- an O vacancy near the interface of SiO2 on the polar faces of 4H-SiC, 5.0 Å into the amorphous SiO2 from interface 1, the Si face, (0001), of 4H-SiC against SiO2, at a site bonded to 2 Si: HSE (remark: one site in one model; a metastable level; this method missed its lab check; includes rebonding) vertical +2 → +1 trap level referenced to the VBM of 4H-SiC 3.23 eV, energy gained by relaxing the defect in charge state +1 from the geometry of charge state +2 2.65 eV, ΔQ = (Σ mi ΔR_i²)^½ between charge states +2 and +1 10.1 amu^½ Å